Au7Ba2Sn (P-4m2) by r2SCAN => unscreened plasma energy of free electrons 3.95 eV, least unscreened plasma energy over polarisations 3.20 eV, plasmonic quality −ε1/ε2 at 633 nm 0.55, sunlight absorbed by an opaque piece 39 %, daylight through a 10 nm film 36 %, width of hyperbolic range 0.00 eV
La5AuAl19 (I4mm) by r2SCAN => unscreened plasma energy of free electrons 3.14 eV, least unscreened plasma energy over polarisations 2.61 eV, lowest plasmon 13.40 eV, plasmonic quality −ε1/ε2 at 633 nm 0.12, sunlight absorbed by an opaque piece 36 %, daylight through a 10 nm film 18 %
CaIn5Ir (P4/mmm) by r2SCAN => unscreened plasma energy of free electrons 4.92 eV, least unscreened plasma energy over polarisations 4.80 eV, lowest plasmon 12.20 eV, plasmonic quality −ε1/ε2 at 633 nm 0.39, sunlight absorbed by an opaque piece 36 %, daylight through a 10 nm film 20 %
CaNiGa4 (Cmcm) by r2SCAN => unscreened plasma energy of free electrons 5.52 eV, least unscreened plasma energy over polarisations 4.29 eV, lowest plasmon 14.03 eV, plasmonic quality −ε1/ε2 at 633 nm 0.49, sunlight absorbed by an opaque piece 31 %, daylight through a 10 nm film 19 %
HfPt6Zn5 (Cmmm) by r2SCAN => unscreened plasma energy of free electrons 5.28 eV, least unscreened plasma energy over polarisations 3.36 eV, lowest plasmon 14.51 eV, sunlight absorbed by an opaque piece 40 %, daylight through a 10 nm film 23 %, width of hyperbolic range 0.00 eV
Ir3La2Si5 (Ibam) by r2SCAN => unscreened plasma energy of free electrons 2.37 eV, least unscreened plasma energy over polarisations 2.13 eV, lowest plasmon 16.33 eV, sunlight absorbed by an opaque piece 50 %, daylight through a 10 nm film 34 %, width of hyperbolic range 0.00 eV
GaPtRuSc (F-43m) by r2SCAN => unscreened plasma energy of free electrons 2.54 eV, lowest plasmon 14.18 eV, sunlight absorbed by an opaque piece 47 %, daylight through a 10 nm film 29 %, mean interband ε2 from 800 to 2500 nm 38
Ga4Rh5W (P4/mmm) by r2SCAN => unscreened plasma energy of free electrons 4.72 eV, least unscreened plasma energy over polarisations 4.40 eV, lowest plasmon 20.95 eV, sunlight absorbed by an opaque piece 42 %, daylight through a 10 nm film 24 %, width of hyperbolic range 0.00 eV
PoTb (Fm-3m) by r²SCAN+rVV10 => unscreened plasma energy of free electrons 5.54 eV, lowest plasmon 13.44 eV, plasmonic quality −ε1/ε2 at 633 nm 0.29, sunlight absorbed by an opaque piece 47 %, daylight through a 10 nm film 73 %, mean interband ε2 from 800 to 2500 nm 4.8
In4Mg3Sn (C2/m) by r2SCAN => unscreened plasma energy of free electrons 7.86 eV, least unscreened plasma energy over polarisations 6.73 eV, lowest plasmon 11.71 eV, plasmonic quality −ε1/ε2 at 633 nm 1.7, sunlight absorbed by an opaque piece 14 %, daylight through a 10 nm film 14 %
AcGa2Pd2Sc (P-3m1) by r2SCAN => unscreened plasma energy of free electrons 3.80 eV, least unscreened plasma energy over polarisations 3.33 eV, lowest plasmon 12.49 eV, plasmonic quality −ε1/ε2 at 633 nm 0.23, sunlight absorbed by an opaque piece 43 %, daylight through a 10 nm film 39 %
Al11Ti5 (P4mm) by r2SCAN => unscreened plasma energy of free electrons 3.06 eV, least unscreened plasma energy over polarisations 1.71 eV, lowest plasmon 16.85 eV, sunlight absorbed by an opaque piece 43 %, daylight through a 10 nm film 19 %, width of hyperbolic range 0.00 eV
Ca2Ge3Pt6 (P-62m) by r2SCAN => unscreened plasma energy of free electrons 3.39 eV, least unscreened plasma energy over polarisations 3.05 eV, lowest plasmon 12.91 eV, plasmonic quality −ε1/ε2 at 633 nm 0.00, sunlight absorbed by an opaque piece 44 %, daylight through a 10 nm film 27 %
La2Pd9Sc (P4/mmm) by r2SCAN => unscreened plasma energy of free electrons 3.74 eV, least unscreened plasma energy over polarisations 3.21 eV, lowest plasmon 0.99 eV, width of clear window above plasmon 0.00 eV, sunlight absorbed by an opaque piece 51 %, daylight through a 10 nm film 17 %
Hf6RuZn5 (Cmmm) by r2SCAN => unscreened plasma energy of free electrons 1.67 eV, least unscreened plasma energy over polarisations 1.35 eV, lowest plasmon 15.94 eV, sunlight absorbed by an opaque piece 43 %, daylight through a 10 nm film 18 %, width of hyperbolic range 0.00 eV
AlHo2 (Pnma) by r2SCAN => unscreened plasma energy of free electrons 2.55 eV, least unscreened plasma energy over polarisations 2.23 eV, lowest plasmon 13.29 eV, plasmonic quality −ε1/ε2 at 633 nm 0.00, sunlight absorbed by an opaque piece 43 %, daylight through a 10 nm film 26 %